Relaxed structures from a DFT study of an adlayer of atomic Al on Al/Cu-terminated η2-CuAl(001) (axes b < c < a)

They can include metastable forms and reference structures, such as a clean host or a free molecule. Learned potentials proposed many of the starting structures, and made any amorphous part.

A slab (Al70Cu55), relaxed in rev-vdW-DF2 with the first 80 atoms held:
125
Lattice="11.861 0 0 -5.7262 10.3872 0 0 0 27.5" pbc="T T F"
Al 3.222 1.439 6
Cu 5.719 1.651 6.026
Al -0.295 3.516 6
Cu 2.202 3.728 6.026
Al 8.048 5.594 6
Cu -1.315 5.806 6.026
Al 4.531 7.671 6
Cu 7.028 7.883 6.026
Al 1.013 9.749 6
Cu 3.511 9.961 6.026
Al 8.217 1.863 6.053
Al 4.699 3.94 6.053
Al 1.182 6.018 6.053
Al -2.335 8.095 6.053
Al 6.008 10.173 6.053
Cu 1.074 1.818 7.314
Cu 9.417 3.895 7.314
Cu 5.9 5.973 7.314
Cu 2.382 8.05 7.314
Cu -1.135 10.128 7.314
Cu 10.333 1.429 7.399
Cu 6.815 3.507 7.399
Cu 3.298 5.584 7.399
Cu -0.219 7.662 7.399
Cu -3.737 9.739 7.399
Al 5.745 1.694 8.638
Al 2.228 3.772 8.638
Al -1.29 5.849 8.638
Al 7.054 7.926 8.638
Al 3.536 10.004 8.638
Al 2.954 0.985 8.86
Al -0.563 3.063 8.86
Al 7.78 5.14 8.86
Al 4.263 7.217 8.86
Al 0.745 9.295 8.86
Al 0.163 0.276 9.083
Al 8.507 2.353 9.083
Al 4.989 4.431 9.083
Al 1.472 6.508 9.083
Al -2.046 8.586 9.083
Cu 7.436 0.541 10.321
Cu 3.919 2.618 10.321
Cu 0.401 4.696 10.321
Cu -3.116 6.773 10.321
Cu 5.227 8.851 10.321
Cu 4.834 0.152 10.406
Cu 1.317 2.229 10.406
Cu -2.201 4.307 10.406
Cu 6.143 6.384 10.406
Cu 2.625 8.462 10.406
Al 9.552 0.107 11.668
Cu 0.189 0.319 11.694
Al 2.686 0.531 11.72
Al 6.035 2.185 11.668
Cu 8.532 2.397 11.694
Al -0.832 2.608 11.72
Al 2.517 4.262 11.668
Cu 5.015 4.474 11.694
Al 7.512 4.686 11.72
Al -1 6.34 11.668
Cu 1.497 6.551 11.694
Al 3.995 6.763 11.72
Al -4.518 8.417 11.668
Cu -2.02 8.629 11.694
Al 0.477 8.841 11.72
Cu 7.404 0.486 12.982
Cu 3.886 2.564 12.982
Cu 0.369 4.641 12.982
Cu -3.148 6.718 12.982
Cu 5.195 8.796 12.982
Cu 4.802 0.097 13.067
Cu 1.284 2.175 13.067
Cu -2.233 4.252 13.067
Cu 6.111 6.33 13.067
Cu 2.593 8.407 13.067
Al 0.214 0.362 14.305
Al 8.557 2.44 14.305
Al 5.04 4.517 14.305
Al 1.523 6.595 14.305
Al -1.995 8.672 14.305
Al 5.785 1.728 14.526
Al 2.263 3.824 14.505
Al -1.258 5.895 14.505
Al 7.081 8.014 14.481
Al 3.564 10.05 14.541
Al 2.993 1.038 14.777
Al -0.531 3.103 14.8
Al 7.788 5.19 14.776
Al 4.303 7.275 14.807
Al 0.777 9.326 14.77
Cu 6.759 3.33 16.034
Cu 3.203 5.443 16.029
Cu -0.304 7.492 16.009
Cu -3.829 9.627 16.007
Cu 7.669 0.897 16.14
Cu 10.215 1.307 16.065
Cu 4.161 2.949 16.091
Cu 0.619 5.073 16.101
Cu -2.877 7.156 16.076
Cu 5.399 9.278 16.156
Al 5.344 5.008 17.174
Al 6.82 7.558 17.175
Al -1.665 9.241 17.231
Al 0.526 0.927 17.308
Al 1.977 3.329 17.294
Al 1.867 7.139 17.327
Cu 7.812 5.279 17.407
Al -1.579 5.417 17.366
Cu 0.777 9.344 17.382
Cu 3.036 1.095 17.476
Al 5.622 1.265 17.465
Al 8.825 2.98 17.458
Cu -0.506 3.178 17.518
Cu 4.35 7.312 17.509
Al 3.223 9.634 17.518
Al 10.207 1.307 18.947
Al 4.13 2.896 18.926
Al 0.627 5.044 18.916
Al -0.331 7.557 18.895
Al -3.761 9.699 18.928
Al 3.319 5.437 18.997
Al -3.03 7.114 19.006
Al 5.463 9.166 19.004
Al 6.749 3.487 19.068
Al 6.166 6.269 19.579

A slab (Al73Cu55), relaxed in rev-vdW-DF2 with the first 80 atoms held:
128
Lattice="11.861 0 0 -5.7262 10.3872 0 0 0 27.5" pbc="T T F"
Al 3.222 1.439 6
Cu 5.719 1.651 6.026
Al -0.295 3.516 6
Cu 2.202 3.728 6.026
Al 8.048 5.594 6
Cu -1.315 5.806 6.026
Al 4.531 7.671 6
Cu 7.028 7.883 6.026
Al 1.013 9.749 6
Cu 3.511 9.961 6.026
Al 8.217 1.863 6.053
Al 4.699 3.94 6.053
Al 1.182 6.018 6.053
Al -2.335 8.095 6.053
Al 6.008 10.173 6.053
Cu 1.074 1.818 7.314
Cu 9.417 3.895 7.314
Cu 5.9 5.973 7.314
Cu 2.382 8.05 7.314
Cu -1.135 10.128 7.314
Cu 10.333 1.429 7.399
Cu 6.815 3.507 7.399
Cu 3.298 5.584 7.399
Cu -0.219 7.662 7.399
Cu -3.737 9.739 7.399
Al 5.745 1.694 8.638
Al 2.228 3.772 8.638
Al -1.29 5.849 8.638
Al 7.054 7.926 8.638
Al 3.536 10.004 8.638
Al 2.954 0.985 8.86
Al -0.563 3.063 8.86
Al 7.78 5.14 8.86
Al 4.263 7.217 8.86
Al 0.745 9.295 8.86
Al 0.163 0.276 9.083
Al 8.507 2.353 9.083
Al 4.989 4.431 9.083
Al 1.472 6.508 9.083
Al -2.046 8.586 9.083
Cu 7.436 0.541 10.321
Cu 3.919 2.618 10.321
Cu 0.401 4.696 10.321
Cu -3.116 6.773 10.321
Cu 5.227 8.851 10.321
Cu 4.834 0.152 10.406
Cu 1.317 2.229 10.406
Cu -2.201 4.307 10.406
Cu 6.143 6.384 10.406
Cu 2.625 8.462 10.406
Al 9.552 0.107 11.668
Cu 0.189 0.319 11.694
Al 2.686 0.531 11.72
Al 6.035 2.185 11.668
Cu 8.532 2.397 11.694
Al -0.832 2.608 11.72
Al 2.517 4.262 11.668
Cu 5.015 4.474 11.694
Al 7.512 4.686 11.72
Al -1 6.34 11.668
Cu 1.497 6.551 11.694
Al 3.995 6.763 11.72
Al -4.518 8.417 11.668
Cu -2.02 8.629 11.694
Al 0.477 8.841 11.72
Cu 7.404 0.486 12.982
Cu 3.886 2.564 12.982
Cu 0.369 4.641 12.982
Cu -3.148 6.718 12.982
Cu 5.195 8.796 12.982
Cu 4.802 0.097 13.067
Cu 1.284 2.175 13.067
Cu -2.233 4.252 13.067
Cu 6.111 6.33 13.067
Cu 2.593 8.407 13.067
Al 0.214 0.362 14.305
Al 8.557 2.44 14.305
Al 5.04 4.517 14.305
Al 1.523 6.595 14.305
Al -1.995 8.672 14.305
Al 5.8 1.787 14.425
Al -1.22 5.886 14.495
Al 7.052 8.005 14.495
Al 2.23 3.82 14.559
Al 3.578 10.03 14.559
Al 7.794 5.163 14.712
Al 3.002 1.027 14.784
Al -0.549 3.115 14.82
Al 4.302 7.256 14.82
Al 0.758 9.357 14.784
Cu 6.726 3.356 15.961
Cu -2.918 7.108 15.966
Cu -0.259 7.496 16.006
Cu -3.863 9.624 16.006
Cu 7.686 0.882 16.111
Cu 10.266 1.276 16.081
Cu 4.096 3.002 16.111
Cu 3.196 5.451 16.081
Cu 0.643 5.053 16.185
Cu 5.423 9.234 16.185
Al 5.442 1.181 17.022
Al -1.732 9.118 17.116
Al 8.792 2.947 17.26
Al 5.371 4.968 17.259
Cu 7.842 5.245 17.284
Al -1.54 5.524 17.291
Al 6.89 7.551 17.291
Al 0.51 0.842 17.49
Cu 3.004 1.039 17.482
Cu -0.553 3.164 17.542
Al 1.984 3.32 17.502
Al 1.799 7.085 17.49
Cu 4.347 7.275 17.542
Cu 0.768 9.365 17.482
Al 3.259 9.572 17.502
Al 7.355 1.064 18.986
Al 4.416 2.8 18.986
Al 10.101 1.31 19.077
Al 0.533 5.076 19.124
Al 3.305 5.324 19.077
Al -0.503 7.635 19.067
Al 5.497 9.15 19.124
Al -3.624 9.477 19.067
Al -3.169 6.684 19.328
Al 7.038 3.883 19.352
Al 4.772 0.047 19.535
Al -2.016 4.083 19.703
Al 5.857 6.438 19.703

A slab (Al73Cu55), relaxed in rev-vdW-DF2 with the first 80 atoms held:
128
Lattice="11.861 0 0 -5.7262 10.3872 0 0 0 27.5" pbc="T T F"
Al 3.222 1.439 6
Cu 5.719 1.651 6.026
Al -0.295 3.516 6
Cu 2.202 3.728 6.026
Al 8.048 5.594 6
Cu -1.315 5.806 6.026
Al 4.531 7.671 6
Cu 7.028 7.883 6.026
Al 1.013 9.749 6
Cu 3.511 9.961 6.026
Al 8.217 1.863 6.053
Al 4.699 3.94 6.053
Al 1.182 6.018 6.053
Al -2.335 8.095 6.053
Al 6.008 10.173 6.053
Cu 1.074 1.818 7.314
Cu 9.417 3.895 7.314
Cu 5.9 5.973 7.314
Cu 2.382 8.05 7.314
Cu -1.135 10.128 7.314
Cu 10.333 1.429 7.399
Cu 6.815 3.507 7.399
Cu 3.298 5.584 7.399
Cu -0.219 7.662 7.399
Cu -3.737 9.739 7.399
Al 5.745 1.694 8.638
Al 2.228 3.772 8.638
Al -1.29 5.849 8.638
Al 7.054 7.926 8.638
Al 3.536 10.004 8.638
Al 2.954 0.985 8.86
Al -0.563 3.063 8.86
Al 7.78 5.14 8.86
Al 4.263 7.217 8.86
Al 0.745 9.295 8.86
Al 0.163 0.276 9.083
Al 8.507 2.353 9.083
Al 4.989 4.431 9.083
Al 1.472 6.508 9.083
Al -2.046 8.586 9.083
Cu 7.436 0.541 10.321
Cu 3.919 2.618 10.321
Cu 0.401 4.696 10.321
Cu -3.116 6.773 10.321
Cu 5.227 8.851 10.321
Cu 4.834 0.152 10.406
Cu 1.317 2.229 10.406
Cu -2.201 4.307 10.406
Cu 6.143 6.384 10.406
Cu 2.625 8.462 10.406
Al 9.552 0.107 11.668
Cu 0.189 0.319 11.694
Al 2.686 0.531 11.72
Al 6.035 2.185 11.668
Cu 8.532 2.397 11.694
Al -0.832 2.608 11.72
Al 2.517 4.262 11.668
Cu 5.015 4.474 11.694
Al 7.512 4.686 11.72
Al -1 6.34 11.668
Cu 1.497 6.551 11.694
Al 3.995 6.763 11.72
Al -4.518 8.417 11.668
Cu -2.02 8.629 11.694
Al 0.477 8.841 11.72
Cu 7.404 0.486 12.982
Cu 3.886 2.564 12.982
Cu 0.369 4.641 12.982
Cu -3.148 6.718 12.982
Cu 5.195 8.796 12.982
Cu 4.802 0.097 13.067
Cu 1.284 2.175 13.067
Cu -2.233 4.252 13.067
Cu 6.111 6.33 13.067
Cu 2.593 8.407 13.067
Al 0.214 0.362 14.305
Al 8.557 2.44 14.305
Al 5.04 4.517 14.305
Al 1.523 6.595 14.305
Al -1.995 8.672 14.305
Al 5.751 1.755 14.52
Al 2.263 3.827 14.512
Al -1.25 5.913 14.496
Al 7.099 7.966 14.523
Al 3.576 10.067 14.492
Al 0.769 9.339 14.749
Al 2.96 1.045 14.796
Al -0.536 3.119 14.803
Al 7.833 5.174 14.788
Al 4.291 7.262 14.757
Cu 10.254 1.273 16.02
Cu 6.72 3.363 16.03
Cu 3.239 5.45 15.999
Cu -0.307 7.542 15.995
Cu -3.831 9.59 16.047
Cu 7.622 0.882 16.055
Cu 4.131 2.996 16.145
Cu 0.635 5.072 16.139
Cu -2.901 7.144 16.125
Cu 5.439 9.184 16.069
Al 1.846 7.143 17.234
Al 0.474 0.832 17.34
Al 8.832 2.893 17.254
Al 1.964 3.345 17.323
Al -1.533 5.432 17.257
Al -1.723 9.181 17.332
Al 3.267 9.553 17.274
Al 5.48 1.276 17.359
Al 5.36 5.005 17.357
Al 6.819 7.488 17.383
Cu 2.983 1.068 17.485
Cu -0.538 3.139 17.466
Cu 7.838 5.207 17.479
Cu 4.327 7.293 17.477
Cu 0.781 9.385 17.459
Al 10.145 1.209 19.016
Al 0.593 5.091 19.015
Al 3.239 5.532 18.952
Al -0.23 7.631 18.97
Al 5.307 9.047 19.041
Al 7.52 0.66 19.069
Al 4.097 2.973 19.108
Al 6.801 3.273 19.082
Al -2.865 7.026 19.104
Al -3.895 9.548 19.105
Al 9.165 4.407 19.806
Al 1.907 1.705 19.919
Al -0.397 3.056 20.317

A slab (Al73Cu55), relaxed in rev-vdW-DF2 with the first 80 atoms held:
128
Lattice="11.861 0 0 -5.7262 10.3872 0 0 0 27.5" pbc="T T F"
Al 3.222 1.439 6
Cu 5.719 1.651 6.026
Al -0.295 3.516 6
Cu 2.202 3.728 6.026
Al 8.048 5.594 6
Cu -1.315 5.806 6.026
Al 4.531 7.671 6
Cu 7.028 7.883 6.026
Al 1.013 9.749 6
Cu 3.511 9.961 6.026
Al 8.217 1.863 6.053
Al 4.699 3.94 6.053
Al 1.182 6.018 6.053
Al -2.335 8.095 6.053
Al 6.008 10.173 6.053
Cu 1.074 1.818 7.314
Cu 9.417 3.895 7.314
Cu 5.9 5.973 7.314
Cu 2.382 8.05 7.314
Cu -1.135 10.128 7.314
Cu 10.333 1.429 7.399
Cu 6.815 3.507 7.399
Cu 3.298 5.584 7.399
Cu -0.219 7.662 7.399
Cu -3.737 9.739 7.399
Al 5.745 1.694 8.638
Al 2.228 3.772 8.638
Al -1.29 5.849 8.638
Al 7.054 7.926 8.638
Al 3.536 10.004 8.638
Al 2.954 0.985 8.86
Al -0.563 3.063 8.86
Al 7.78 5.14 8.86
Al 4.263 7.217 8.86
Al 0.745 9.295 8.86
Al 0.163 0.276 9.083
Al 8.507 2.353 9.083
Al 4.989 4.431 9.083
Al 1.472 6.508 9.083
Al -2.046 8.586 9.083
Cu 7.436 0.541 10.321
Cu 3.919 2.618 10.321
Cu 0.401 4.696 10.321
Cu -3.116 6.773 10.321
Cu 5.227 8.851 10.321
Cu 4.834 0.152 10.406
Cu 1.317 2.229 10.406
Cu -2.201 4.307 10.406
Cu 6.143 6.384 10.406
Cu 2.625 8.462 10.406
Al 9.552 0.107 11.668
Cu 0.189 0.319 11.694
Al 2.686 0.531 11.72
Al 6.035 2.185 11.668
Cu 8.532 2.397 11.694
Al -0.832 2.608 11.72
Al 2.517 4.262 11.668
Cu 5.015 4.474 11.694
Al 7.512 4.686 11.72
Al -1 6.34 11.668
Cu 1.497 6.551 11.694
Al 3.995 6.763 11.72
Al -4.518 8.417 11.668
Cu -2.02 8.629 11.694
Al 0.477 8.841 11.72
Cu 7.404 0.486 12.982
Cu 3.886 2.564 12.982
Cu 0.369 4.641 12.982
Cu -3.148 6.718 12.982
Cu 5.195 8.796 12.982
Cu 4.802 0.097 13.067
Cu 1.284 2.175 13.067
Cu -2.233 4.252 13.067
Cu 6.111 6.33 13.067
Cu 2.593 8.407 13.067
Al 0.214 0.362 14.305
Al 8.557 2.44 14.305
Al 5.04 4.517 14.305
Al 1.523 6.595 14.305
Al -1.995 8.672 14.305
Al 5.799 1.786 14.425
Al -1.22 5.886 14.495
Al 7.053 8.005 14.495
Al 2.23 3.82 14.559
Al 3.578 10.03 14.559
Al 7.794 5.163 14.713
Al 3.003 1.026 14.783
Al -0.549 3.115 14.819
Al 4.302 7.256 14.819
Al 0.757 9.357 14.783
Cu 6.727 3.356 15.963
Cu -2.918 7.109 15.968
Cu -0.259 7.495 16.007
Cu -3.863 9.624 16.007
Cu 7.686 0.881 16.109
Cu 10.266 1.275 16.08
Cu 4.096 3.002 16.109
Cu 3.195 5.451 16.08
Cu 0.643 5.053 16.185
Cu 5.424 9.234 16.185
Al 5.443 1.183 17.023
Al -1.731 9.119 17.115
Al 8.794 2.947 17.258
Al 5.37 4.969 17.258
Cu 7.842 5.244 17.285
Al -1.54 5.524 17.292
Al 6.89 7.551 17.292
Al 0.511 0.842 17.491
Cu 3.006 1.039 17.483
Cu -0.553 3.165 17.538
Al 1.983 3.32 17.502
Al 1.8 7.086 17.491
Cu 4.347 7.276 17.538
Cu 0.768 9.366 17.483
Al 3.259 9.572 17.502
Al 7.358 1.059 18.988
Al 4.41 2.8 18.988
Al 10.104 1.309 19.077
Al 0.531 5.077 19.124
Al 3.304 5.325 19.077
Al -0.506 7.636 19.067
Al 5.499 9.149 19.125
Al -3.621 9.475 19.067
Al 7.034 3.876 19.346
Al -3.171 6.68 19.332
Al 4.771 0.045 19.536
Al -2.017 4.081 19.705
Al 5.857 6.436 19.705

A slab (Al73Cu55), relaxed in rev-vdW-DF2 with the first 80 atoms held:
128
Lattice="11.861 0 0 -5.7262 10.3872 0 0 0 27.5" pbc="T T F"
Al 3.222 1.439 6
Cu 5.719 1.651 6.026
Al -0.295 3.516 6
Cu 2.202 3.728 6.026
Al 8.048 5.594 6
Cu -1.315 5.806 6.026
Al 4.531 7.671 6
Cu 7.028 7.883 6.026
Al 1.013 9.749 6
Cu 3.511 9.961 6.026
Al 8.217 1.863 6.053
Al 4.699 3.94 6.053
Al 1.182 6.018 6.053
Al -2.335 8.095 6.053
Al 6.008 10.173 6.053
Cu 1.074 1.818 7.314
Cu 9.417 3.895 7.314
Cu 5.9 5.973 7.314
Cu 2.382 8.05 7.314
Cu -1.135 10.128 7.314
Cu 10.333 1.429 7.399
Cu 6.815 3.507 7.399
Cu 3.298 5.584 7.399
Cu -0.219 7.662 7.399
Cu -3.737 9.739 7.399
Al 5.745 1.694 8.638
Al 2.228 3.772 8.638
Al -1.29 5.849 8.638
Al 7.054 7.926 8.638
Al 3.536 10.004 8.638
Al 2.954 0.985 8.86
Al -0.563 3.063 8.86
Al 7.78 5.14 8.86
Al 4.263 7.217 8.86
Al 0.745 9.295 8.86
Al 0.163 0.276 9.083
Al 8.507 2.353 9.083
Al 4.989 4.431 9.083
Al 1.472 6.508 9.083
Al -2.046 8.586 9.083
Cu 7.436 0.541 10.321
Cu 3.919 2.618 10.321
Cu 0.401 4.696 10.321
Cu -3.116 6.773 10.321
Cu 5.227 8.851 10.321
Cu 4.834 0.152 10.406
Cu 1.317 2.229 10.406
Cu -2.201 4.307 10.406
Cu 6.143 6.384 10.406
Cu 2.625 8.462 10.406
Al 9.552 0.107 11.668
Cu 0.189 0.319 11.694
Al 2.686 0.531 11.72
Al 6.035 2.185 11.668
Cu 8.532 2.397 11.694
Al -0.832 2.608 11.72
Al 2.517 4.262 11.668
Cu 5.015 4.474 11.694
Al 7.512 4.686 11.72
Al -1 6.34 11.668
Cu 1.497 6.551 11.694
Al 3.995 6.763 11.72
Al -4.518 8.417 11.668
Cu -2.02 8.629 11.694
Al 0.477 8.841 11.72
Cu 7.404 0.486 12.982
Cu 3.886 2.564 12.982
Cu 0.369 4.641 12.982
Cu -3.148 6.718 12.982
Cu 5.195 8.796 12.982
Cu 4.802 0.097 13.067
Cu 1.284 2.175 13.067
Cu -2.233 4.252 13.067
Cu 6.111 6.33 13.067
Cu 2.593 8.407 13.067
Al 0.214 0.362 14.305
Al 8.557 2.44 14.305
Al 5.04 4.517 14.305
Al 1.523 6.595 14.305
Al -1.995 8.672 14.305
Al 5.78 1.742 14.508
Al 2.252 3.861 14.48
Al -1.255 5.908 14.545
Al 7.12 7.992 14.479
Al 3.562 10.057 14.508
Al 2.961 1.025 14.752
Al -0.536 3.113 14.798
Al 7.811 5.189 14.799
Al 4.295 7.244 14.754
Al 0.775 9.345 14.759
Cu 10.213 1.284 16.03
Cu 6.747 3.33 16.03
Cu 3.169 5.472 16.022
Cu -0.285 7.551 16.03
Cu -3.773 9.572 16.023
Cu 7.65 0.902 16.058
Cu 4.123 2.95 16.052
Cu 5.419 9.19 16.054
Cu 0.588 5.113 16.182
Cu -2.842 7.138 16.182
Al 0.482 0.807 17.178
Al 1.979 3.347 17.196
Al 5.3 4.966 17.176
Al 6.801 7.501 17.193
Al 5.464 1.256 17.343
Al 3.287 9.546 17.343
Cu 3.001 1.049 17.4
Cu -0.52 3.099 17.413
Cu 7.792 5.194 17.415
Cu 4.295 7.29 17.401
Cu 0.826 9.431 17.387
Al 8.84 2.916 17.456
Al -1.547 5.412 17.521
Al 1.734 7.117 17.482
Al -1.64 9.109 17.483
Al 7.581 0.79 18.997
Al 10.304 1.117 19.035
Al 6.56 3.334 19.034
Al 0.722 4.978 18.998
Al 3.378 5.515 19.042
Al -3.025 7.189 18.997
Al -3.833 9.776 19.044
Al 3.888 2.824 19.113
Al 5.426 8.922 19.111
Al 1.22 2.093 19.642
Al 6.072 6.231 19.64
Al -1.125 3.504 20.095
Al 8.441 4.862 20.101

A slab (Al75Cu55), relaxed in rev-vdW-DF2 with the first 80 atoms held:
130
Lattice="11.861 0 0 -5.7262 10.3872 0 0 0 27.5" pbc="T T F"
Al 3.222 1.439 6
Cu 5.719 1.651 6.026
Al -0.295 3.516 6
Cu 2.202 3.728 6.026
Al 8.048 5.594 6
Cu -1.315 5.806 6.026
Al 4.531 7.671 6
Cu 7.028 7.883 6.026
Al 1.013 9.749 6
Cu 3.511 9.961 6.026
Al 8.217 1.863 6.053
Al 4.699 3.94 6.053
Al 1.182 6.018 6.053
Al -2.335 8.095 6.053
Al 6.008 10.173 6.053
Cu 1.074 1.818 7.314
Cu 9.417 3.895 7.314
Cu 5.9 5.973 7.314
Cu 2.382 8.05 7.314
Cu -1.135 10.128 7.314
Cu 10.333 1.429 7.399
Cu 6.815 3.507 7.399
Cu 3.298 5.584 7.399
Cu -0.219 7.662 7.399
Cu -3.737 9.739 7.399
Al 5.745 1.694 8.638
Al 2.228 3.772 8.638
Al -1.29 5.849 8.638
Al 7.054 7.926 8.638
Al 3.536 10.004 8.638
Al 2.954 0.985 8.86
Al -0.563 3.063 8.86
Al 7.78 5.14 8.86
Al 4.263 7.217 8.86
Al 0.745 9.295 8.86
Al 0.163 0.276 9.083
Al 8.507 2.353 9.083
Al 4.989 4.431 9.083
Al 1.472 6.508 9.083
Al -2.046 8.586 9.083
Cu 7.436 0.541 10.321
Cu 3.919 2.618 10.321
Cu 0.401 4.696 10.321
Cu -3.116 6.773 10.321
Cu 5.227 8.851 10.321
Cu 4.834 0.152 10.406
Cu 1.317 2.229 10.406
Cu -2.201 4.307 10.406
Cu 6.143 6.384 10.406
Cu 2.625 8.462 10.406
Al 9.552 0.107 11.668
Cu 0.189 0.319 11.694
Al 2.686 0.531 11.72
Al 6.035 2.185 11.668
Cu 8.532 2.397 11.694
Al -0.832 2.608 11.72
Al 2.517 4.262 11.668
Cu 5.015 4.474 11.694
Al 7.512 4.686 11.72
Al -1 6.34 11.668
Cu 1.497 6.551 11.694
Al 3.995 6.763 11.72
Al -4.518 8.417 11.668
Cu -2.02 8.629 11.694
Al 0.477 8.841 11.72
Cu 7.404 0.486 12.982
Cu 3.886 2.564 12.982
Cu 0.369 4.641 12.982
Cu -3.148 6.718 12.982
Cu 5.195 8.796 12.982
Cu 4.802 0.097 13.067
Cu 1.284 2.175 13.067
Cu -2.233 4.252 13.067
Cu 6.111 6.33 13.067
Cu 2.593 8.407 13.067
Al 0.214 0.362 14.305
Al 8.557 2.44 14.305
Al 5.04 4.517 14.305
Al 1.523 6.595 14.305
Al -1.995 8.672 14.305
Al 2.287 3.859 14.432
Al 7.125 7.966 14.5
Al 3.543 10.086 14.486
Al 5.775 1.737 14.557
Al -1.281 5.902 14.55
Al 4.287 7.241 14.702
Al 2.969 1.049 14.785
Al -0.524 3.111 14.779
Al 7.805 5.189 14.828
Al 0.787 9.343 14.798
Cu 3.224 5.438 15.945
Cu 10.204 1.313 15.99
Cu -0.312 7.545 16.04
Cu 5.432 9.189 15.968
Cu -3.79 9.574 16.031
Cu 7.625 0.907 16.14
Cu 4.161 2.971 16.139
Cu 6.752 3.35 16.082
Cu 0.589 5.084 16.105
Cu -2.87 7.131 16.195
Al 0.474 0.836 17.114
Al 1.93 3.28 17.057
Al 1.842 7.037 17.235
Al 5.276 5.012 17.305
Cu 4.304 7.329 17.259
Al 6.79 7.581 17.314
Al 3.376 9.64 17.28
Cu -0.524 3.125 17.4
Cu 3 1.049 17.453
Al 5.48 1.263 17.482
Al 8.856 2.884 17.517
Cu 7.799 5.234 17.485
Al -1.505 5.408 17.514
Al -1.701 9.169 17.459
Cu 0.843 9.357 17.491
Al 3.841 3.133 19.014
Al 1.007 4.948 19.033
Al -0.197 7.458 19.042
Al -4.067 9.705 19.041
Al 7.683 0.793 19.111
Al 10.464 0.999 19.106
Al 6.58 3.327 19.119
Al -2.95 7.205 19.107
Al 3.573 5.992 19.363
Al 5.144 8.63 19.378
Al 1.367 2.028 19.549
Al 2.311 8.502 19.697
Al 6.318 6.115 19.761
Al -0.933 3.449 20.006
Al 8.628 4.743 20.087

A slab (Al75Cu55), relaxed in rev-vdW-DF2 with the first 80 atoms held:
130
Lattice="11.861 0 0 -5.7262 10.3872 0 0 0 27.5" pbc="T T F"
Al 3.222 1.439 6
Cu 5.719 1.651 6.026
Al -0.295 3.516 6
Cu 2.202 3.728 6.026
Al 8.048 5.594 6
Cu -1.315 5.806 6.026
Al 4.531 7.671 6
Cu 7.028 7.883 6.026
Al 1.013 9.749 6
Cu 3.511 9.961 6.026
Al 8.217 1.863 6.053
Al 4.699 3.94 6.053
Al 1.182 6.018 6.053
Al -2.335 8.095 6.053
Al 6.008 10.173 6.053
Cu 1.074 1.818 7.314
Cu 9.417 3.895 7.314
Cu 5.9 5.973 7.314
Cu 2.382 8.05 7.314
Cu -1.135 10.128 7.314
Cu 10.333 1.429 7.399
Cu 6.815 3.507 7.399
Cu 3.298 5.584 7.399
Cu -0.219 7.662 7.399
Cu -3.737 9.739 7.399
Al 5.745 1.694 8.638
Al 2.228 3.772 8.638
Al -1.29 5.849 8.638
Al 7.054 7.926 8.638
Al 3.536 10.004 8.638
Al 2.954 0.985 8.86
Al -0.563 3.063 8.86
Al 7.78 5.14 8.86
Al 4.263 7.217 8.86
Al 0.745 9.295 8.86
Al 0.163 0.276 9.083
Al 8.507 2.353 9.083
Al 4.989 4.431 9.083
Al 1.472 6.508 9.083
Al -2.046 8.586 9.083
Cu 7.436 0.541 10.321
Cu 3.919 2.618 10.321
Cu 0.401 4.696 10.321
Cu -3.116 6.773 10.321
Cu 5.227 8.851 10.321
Cu 4.834 0.152 10.406
Cu 1.317 2.229 10.406
Cu -2.201 4.307 10.406
Cu 6.143 6.384 10.406
Cu 2.625 8.462 10.406
Al 9.552 0.107 11.668
Cu 0.189 0.319 11.694
Al 2.686 0.531 11.72
Al 6.035 2.185 11.668
Cu 8.532 2.397 11.694
Al -0.832 2.608 11.72
Al 2.517 4.262 11.668
Cu 5.015 4.474 11.694
Al 7.512 4.686 11.72
Al -1 6.34 11.668
Cu 1.497 6.551 11.694
Al 3.995 6.763 11.72
Al -4.518 8.417 11.668
Cu -2.02 8.629 11.694
Al 0.477 8.841 11.72
Cu 7.404 0.486 12.982
Cu 3.886 2.564 12.982
Cu 0.369 4.641 12.982
Cu -3.148 6.718 12.982
Cu 5.195 8.796 12.982
Cu 4.802 0.097 13.067
Cu 1.284 2.175 13.067
Cu -2.233 4.252 13.067
Cu 6.111 6.33 13.067
Cu 2.593 8.407 13.067
Al 0.214 0.362 14.305
Al 8.557 2.44 14.305
Al 5.04 4.517 14.305
Al 1.523 6.595 14.305
Al -1.995 8.672 14.305
Al 3.587 10.102 14.429
Al 2.297 3.817 14.486
Al -1.291 5.93 14.5
Al 5.77 1.74 14.558
Al 7.094 7.961 14.551
Al -0.555 3.095 14.703
Al 2.977 1.044 14.799
Al 7.81 5.186 14.828
Al 4.286 7.278 14.783
Al 0.797 9.338 14.785
Cu 10.239 1.294 15.95
Cu 0.598 5.038 15.966
Cu 3.258 5.415 15.99
Cu -0.34 7.535 16.03
Cu -3.795 9.602 16.042
Cu 7.629 0.926 16.145
Cu 4.149 2.959 16.139
Cu 6.71 3.375 16.082
Cu 5.479 9.205 16.114
Cu -2.924 7.162 16.193
Al 3.239 9.489 17.041
Al 1.806 7.043 17.122
Al 0.451 0.864 17.234
Al 8.882 2.893 17.305
Cu -0.484 3.16 17.259
Al 1.99 3.458 17.281
Al -1.467 5.455 17.313
Cu 4.298 7.277 17.404
Cu 0.775 9.365 17.449
Cu 2.964 1.101 17.491
Al 5.497 1.255 17.485
Al 5.284 4.989 17.517
Cu 7.85 5.204 17.486
Al 6.77 7.525 17.517
Al -1.703 9.169 17.457
Al 7.944 0.723 19.001
Al -0.095 7.368 19.047
Al 5.142 9.52 19.022
Al -3.933 9.662 19.044
Al 4.022 2.953 19.115
Al 6.778 3.212 19.12
Al 2.872 5.492 19.111
Al -2.824 7.13 19.104
Al 10.566 1.884 19.369
Al 0.255 4.532 19.371
Al 2.424 8.412 19.549
Al 1.505 1.978 19.698
Al 9.339 4.342 19.766
Al 4.785 7.096 20.01
Al 7.019 5.69 20.09
